r2SCAN molecular dynamics gives the recoil ejection of Mo from the surface of initially clean Mo(110) with 7.2 H atoms added per nm² (kick along the outward normal to Mo, 10 Mo-Mo and 2 Mo-H bonds to the surface, 1.11 Å below the highest atom, 0.84 nm² cell at 0 K) (remark: not checked against measurements) an estimated residual outward kinetic energy of Mo after escape, for a recoil energy of 8.211 eV of 0.28 eV and an estimated residual outward kinetic energy of Mo after escape, for a recoil energy of 10.94 eV of 3.10 eV.